First-principles data

[r²SCAN] CaMnB₄ [No. 55]: largest sphere-integrated spin magnetisation = 2.09 Bohr magnetons, min E(other magnetic orders) − min E(altermagnetic orders) = -59 meV per magnetic atom
[r²SCAN] MnCuAu₄ [No. 12]: largest sphere-integrated spin magnetisation = 4.21 Bohr magnetons